4H-SiC [P63mc], P on C's site, 4H polytype, quasi-cubic (k) C site, charge +1 | r²SCAN | off-center displacement of P: 0.03 angstrom
GaAs (gallium arsenide), phosphorus-for-gallium substitution ($\mathrm{P_{Ga}}$), q = +2 | r²SCAN | off-center displacement of P: 0.00 angstrom
argutite (germanium dioxide), phosphorus-for-germanium substitution ($\mathrm{P_{Ge}}$), q = +1 | r²SCAN | off-center displacement of P: 0.00 angstrom
monoclinic gallium oxide, phosphorus-for-oxygen substitution ($\mathrm{P_{O}}$), threefold-coordinated O site (two tetrahedral Ga neighbors), +1 charge state, P relaxed off-site | r²SCAN | off-center displacement of P: 0.57 angstrom